[PW91] MoNTi in R3m, no. 160: DOS near EF (about ±0.2 eV) = 0.547 states/eV per atom, ⟨vF⟩ = 3.750 10⁵ m/s
[PBE] D022 VAl3 in I4/mmm, +3% uniaxial strain along [110] (remark: doubtful): DOS near EF (about ±0.2 eV) = 0.208 states/eV per atom
[PW91] fcc Ca in Fm-3m, +3% shear strain between [001] and [110]: DOS near EF (about ±0.2 eV) = 1.246 states/eV per atom, polarization-averaged intraband plasma energy = 4.065 eV, ρ0λ averaged over transport directions = 12.62 10⁻¹⁶ Ω m², energy relative to the unstrained structure = 1.629 meV atom⁻¹, stress in shear = 0.443 GPa
[r²SCAN+rVV10] NaAlSi in P4/nmm, at 6 GPa: DOS near EF (about ±0.2 eV) = 0.088 states/eV per atom
[r2SCAN] H₂Lu in Fm-3m, no. 225, with the lattice vectors of LaH₂: DOS near EF (about ±0.2 eV) = 0.243 states/eV per atom, ⟨vF⟩ = 6.504 10⁵ m/s, isotropic shear modulus μ (Hill approximation) = 24.11 GPa, Hill Young's modulus EH = 44.83 GPa, single-crystal elastic constant C11 = 54.07 GPa, single-crystal elastic constant C12 = -7.39 GPa
[r2SCAN] NbTaW2 in Cmm2: DOS near EF (about ±0.2 eV) = 0.663 states/eV per atom, ⟨vF⟩ = 5.889 10⁵ m/s, isotropic shear modulus μ (Hill approximation) = 87.65 GPa, Hill Young's modulus EH = 235.0 GPa, polarization-averaged intraband plasma energy = 7.053 eV, ρ0λ averaged over transport directions = 7.296 10⁻¹⁶ Ω m²
[PBE] Cu₂S₂Tl in I4/mmm, no. 139: DOS near EF (about ±0.2 eV) = 0.618 states/eV per atom
[PBEsol] L12 Al₃Li: DOS near EF (about ±0.2 eV) = 0.324 states/eV per atom, ⟨vF⟩ = 11.50 10⁵ m/s, polarization-averaged intraband plasma energy = 8.681 eV, ρ0λ averaged over transport directions = 8.051 10⁻¹⁶ Ω m²